With DFT-PBEsol, we obtain for a W-for-Al substitution in wurtzite AlN in P6_3mc (charge +2, 1 unpaired electron) (remark: from a small supercell, whose images affect the defect strongly; the force constants are rough; sensitive to a small gap between the defect's levels) a harmonic tungsten–nitrogen stretch constant for the 2 closest nitrogen atoms of 17.8 eV/Å², a W–N stretching force constant for the 3rd nearest N atom of 17.7 eV/Å² and a bond-stretching force constant k between W and its 4th closest N atom of 15.1 eV/Å².